Computed values

| Compound | Symmetry | Functional | Average distance an electron travels between collisions at room temperature [nm] |
|---|---|---|---|
| CaCu | Pm-3m | PBEsol | 7.481 |